First-principles data

HSE06+D3 run on Ga16W2O24Se3S (Pm) finished: magnetic moment per atom = 0.0 μB/atom
r2SCAN run on HfTiCuAl5 (Pmm2) finished: magnetic moment per atom = 0.0 μB/atom
r2SCAN run on MnCo2 (I4/mmm) finished: magnetic moment per atom = 2.4 μB/atom
r2SCAN run on MgTiO3 (magnesium titanate) (R-3c) finished: magnetic moment per atom = 0.0 μB/atom
HSEsol run on rutile HfO2 (P42/mnm) finished: magnetic moment per atom = 0.0 μB/atom
r2SCAN run on Y3InAs4 (Pm-3m) finished: magnetic moment per atom = 0.0 μB/atom
r2SCAN run on Re2IrB6 (P-62m) finished: magnetic moment per atom = 0.0 μB/atom
r2SCAN+U+rVV10 run on MgTiCl6 (P-31m) finished: magnetic moment per atom = 0.0 μB/atom